Calculated properties

NbMo2Al (P4/mmm) / PET-MAD-S 1.6 (machine-learned potential) / mean atomic volume 15.8 Å^3/atom
TlInSb4 (P6/mmm), superlattice period 1 + 1 / LDA / E_form 0.08 eV per atom
TiNbFe3Pt3 (Pmm2), superlattice period 1 + 1 / r²SCAN (remark: doubtful) / calculated electronic band gap 0.00 eV
Hf2Ta2InGa (P2/m), superlattice period 1 + 1 / BEEF-vdW (remark: doubtful: it includes the strain energy of another functional's geometry) / E_form -0.05 eV per atom